{"formula": "Rh-site W at the [1-10] symmetric tilt Σ3 (112) grain boundary in CsCl-type RhAl", "case": "segregation site: most open Rh, boundary area per solute atom = 0.87 nm²", "xc": "DFT-r2SCAN", "remark": "not checked against measurements", "segregation energy relative to a substitutional site in bulk RhAl (negative = favorable segregation) [eV]": -0.52}